First-principles data

When the reaction [C6H6N]* + Al(iBu)3 → iBu* + [C6H6N]Al(iBu)2* (Al(iBu)3 = triisobutylaluminium) at a full inhibitor layer of aniline (bound by aniline → C6H6N* + ½ H2; 1.9 per nm²) on clean (0001) facet of Ru (surface cell area 1.57 nm²) is calculated with r2SCAN+rVV10 (remark: an unconfirmed saddle), the reacting Al-N distance at the transition state is 1.93 Å, the reacting Al-C distance at the transition state is 2.32 Å and the reacting C-Ru distance at the transition state is 2.31 Å.